DFT results

We ran r2SCAN+U+rVV10 shifted to the HSE06 gap on RbTlFeBr4 [P21] and found that its optical absorption edge at 1 μm⁻¹ (direct transitions only) is 3.78 eV, its theoretical absorption onset relative to the band gap is 0.36 eV, its optical absorption edge at 10 μm⁻¹ (direct transitions only) is 4.86 eV, its direct optical absorption coefficient α at λ = 589 nm is 0.00 per μm and its ideal solar cell efficiency η (thickness L = 0.5 μm, direct absorption) is 0.6 %.
When UNa2Cl6 [P4_2/mnm] is calculated with r2SCAN+U shifted to the HSE06 gap, the optical absorption edge at 1 μm⁻¹ (direct transitions only) is 4.56 eV, the theoretical absorption onset relative to the band gap is 1.41 eV, the optical absorption edge at 10 μm⁻¹ (direct transitions only) is 5.55 eV, the direct optical absorption coefficient α at λ = 589 nm is 0.00 per μm and the ideal solar cell efficiency η (thickness L = 0.5 μm, direct absorption) is 0.3 %.
When UH2P2O6 [P-3m1] is calculated with r2SCAN+rVV10 shifted to the HSE06 gap, the optical absorption edge at 1 μm⁻¹ (direct transitions only) is 3.47 eV, the theoretical absorption onset relative to the band gap is 0.10 eV, the optical absorption edge at 10 μm⁻¹ (direct transitions only) is 6.55 eV, the direct optical absorption coefficient α at λ = 589 nm is 0.00 per μm and the ideal solar cell efficiency η (thickness L = 0.5 μm, direct absorption) is 0.7 %.
When Ga10Sr3GeO20 [C2/m] is calculated with r2SCAN shifted to the HSE06 gap, the optical absorption edge at 1 μm⁻¹ (direct transitions only) is 4.73 eV, the theoretical absorption onset relative to the band gap is 0.18 eV, the optical absorption edge at 10 μm⁻¹ (direct transitions only) is 5.59 eV, the direct optical absorption coefficient α at λ = 589 nm is 0.00 per μm and the ideal solar cell efficiency η (thickness L = 0.5 μm, direct absorption) is 0.0 %.
We ran r2SCAN shifted to the HSE06 gap on KC4N3 [P-1] and found that its optical absorption edge at 1 μm⁻¹ (direct transitions only) is 5.16 eV, its theoretical absorption onset relative to the band gap is 0.05 eV, its optical absorption edge at 10 μm⁻¹ (direct transitions only) is 6.07 eV, its direct optical absorption coefficient α at λ = 589 nm is 0.00 per μm and its ideal solar cell efficiency η (thickness L = 0.5 μm, direct absorption) is 0.0 %.
When CuSe2O5 [Pbcn] is calculated with r2SCAN shifted to the HSE06 gap, the optical absorption edge at 1 μm⁻¹ (direct transitions only) is 3.04 eV, the theoretical absorption onset relative to the band gap is 0.00 eV, the optical absorption edge at 10 μm⁻¹ (direct transitions only) is 3.71 eV, the direct optical absorption coefficient α at λ = 589 nm is 0.00 per μm and the ideal solar cell efficiency η (thickness L = 0.5 μm, direct absorption) is 3.8 %.
When ScCm(BO3)2 [R-3] is calculated with r2SCAN shifted to the HSE06 gap, the optical absorption edge at 1 μm⁻¹ (direct transitions only) is 6.20 eV, the theoretical absorption onset relative to the band gap is 0.20 eV, the optical absorption edge at 10 μm⁻¹ (direct transitions only) is 6.56 eV, the direct optical absorption coefficient α at λ = 589 nm is 0.00 per μm and the ideal solar cell efficiency η (thickness L = 0.5 μm, direct absorption) is 0.0 %.
We ran r2SCAN+U shifted to the HSE06 gap on CoSrF4 [I4/mcm] and found that its optical absorption edge at 1 μm⁻¹ (direct transitions only) is 5.85 eV, its theoretical absorption onset relative to the band gap is 0.87 eV, its optical absorption edge at 10 μm⁻¹ (direct transitions only) is 6.56 eV, its direct optical absorption coefficient α at λ = 589 nm is 0.00 per μm and its ideal solar cell efficiency η (thickness L = 0.5 μm, direct absorption) is 0.0 %.
When SnRbCsF4 [I4mm] is calculated with r2SCAN+rVV10 shifted to the HSE06 gap, the optical absorption edge at 1 μm⁻¹ (direct transitions only) is 4.77 eV, the theoretical absorption onset relative to the band gap is 0.34 eV, the optical absorption edge at 10 μm⁻¹ (direct transitions only) is 4.86 eV, the direct optical absorption coefficient α at λ = 589 nm is 0.00 per μm and the ideal solar cell efficiency η (thickness L = 0.5 μm, direct absorption) is 0.0 %.
We ran r2SCAN+U shifted to the HSE06 gap on SrV2P4O14 [P-1] and found that its optical absorption edge at 1 μm⁻¹ (direct transitions only) is 3.30 eV, its theoretical absorption onset relative to the band gap is 0.05 eV, its optical absorption edge at 10 μm⁻¹ (direct transitions only) is 5.40 eV, its direct optical absorption coefficient α at λ = 589 nm is 0.00 per μm and its ideal solar cell efficiency η (thickness L = 0.5 μm, direct absorption) is 1.7 %.
When BiLiNa2Br6 [R3] is calculated with r2SCAN shifted to the HSE06 gap+SOC, the optical absorption edge at 1 μm⁻¹ (direct transitions only) is 3.32 eV, the theoretical absorption onset relative to the band gap is 0.04 eV, the optical absorption edge at 10 μm⁻¹ (direct transitions only) is 3.32 eV, the direct optical absorption coefficient α at λ = 589 nm is 0.00 per μm and the ideal solar cell efficiency η (thickness L = 0.5 μm, direct absorption) is 2.1 %.
When BaPtB2O6 [R-3] is calculated with r2SCAN shifted to the HSE06 gap, the optical absorption edge at 1 μm⁻¹ (direct transitions only) is 4.14 eV, the theoretical absorption onset relative to the band gap is 0.21 eV, the optical absorption edge at 10 μm⁻¹ (direct transitions only) is 4.31 eV, the direct optical absorption coefficient α at λ = 589 nm is 0.00 per μm and the ideal solar cell efficiency η (thickness L = 0.5 μm, direct absorption) is 0.0 %.